Simulation summary

Crystal & Space group & Case & Method & Remark & d$_{min}$(Ba–O), q = +2 [Å] & off-centre displacement of the Ba atom at charge +2 [Å] & d$_{min}$(Ba–O), q = +1 [Å] & off-centre displacement of the Ba atom at charge +1 [Å] & d$_{min}$(Ba–O), q = 0 [Å] & off-centre displacement of the Ba atom at charge 0 [Å] \\
\hline
PZT 50/50 & No. 160 & Ba incorporated on the Zr sublattice & DD-RSH-CAM & this charge state isn't settled & 2.44 & 0.71 & 2.52 & 0.84 & 2.51 & 0.81 \\